Calculated properties

methylated a-SiO<sub>2</sub> representing SiOCH, with surface densities of 2.8 nm⁻² for Si-CH<sub>3</sub> and 1.4 nm⁻² for OH, reaction O-H* + IiPr → O* and (IiPr·H)* (IiPr = 1,3-diisopropylimidazol-2-ylidene), 1.45 nm² cell, gas at 10 Pa / transition-state theory on r2SCAN+rVV10 (remark: this method missed its lab check on sticking probabilities; no saddle was found; one patch of a glass that a learned potential made; the product can fall back, so it assumes a further step that takes 1 s; the slab may have a lower form) / log10 of the net turnover frequency in s⁻¹ at 150 °C, neglecting competing reactions 2.3 / log10 of the net turnover frequency in s⁻¹ at 250 °C, neglecting competing reactions -1.0 / log10 of the net turnover frequency in s⁻¹ at 350 °C, neglecting competing reactions -3.3 / log10 of the net turnover frequency in s⁻¹ at 450 °C, neglecting competing reactions -4.9
NH<sub>2</sub>/NH-terminated amorphous Si<sub>3</sub>N<sub>4</sub> (4.3 NH<sub>2</sub>/nm², 4.3 NH/nm²), reaction [C5H7O2]* + Ru(PhEt)(Et-chd) → [C5H7O2]Ru(PhEt)* + Et-chd (Ru(PhEt)(Et-chd) = (1-ethyl-1,4-cyclohexadiene)(ethylbenzene)ruthenium) at a full inhibitor layer of acetylacetone (enol) (bound by Hacac + NH2* → C5H7O2* + NH3; 3.4 per nm²), 1.16 nm² cell, gas at 10 Pa / transition-state theory on optB88-vdW//r2SCAN+rVV10 (remark: not checked against measurements; crowded by its periodic images; from a constrained structure, not a true saddle; its edge-sharing tetrahedra may be unusually reactive; one patch of a glass that a learned potential made; the products lie above the transition state; the slab has a lower form; with estimated vibrations) / log10 of the net turnover frequency in s⁻¹ at 150 °C, neglecting competing reactions -23.0 / log10 of the net turnover frequency in s⁻¹ at 250 °C, neglecting competing reactions -18.6 / log10 of the net turnover frequency in s⁻¹ at 350 °C, neglecting competing reactions -15.6